Crystal & Space group & Case & Method & Result \\
\hline
Cu5Ge & C2/m & (100) surface, 11.4 Å film & r2SCAN & average nearest-neighbor distance ⟨d$_{NN}$⟩ 2.464 Å; slab thickness between the outermost nuclei 9.887 Å; shortest interatomic distance d$_{min}$ 2.432 Å \\
monoclinic ordered ZnS$_{0.4}$Se$_{0.2}$Te$_{0.4}$ & Cm, No. 8 & - & PBEsol & lowest zone-center optical phonon frequency (negative if imaginary) 48.80 cm-1 \\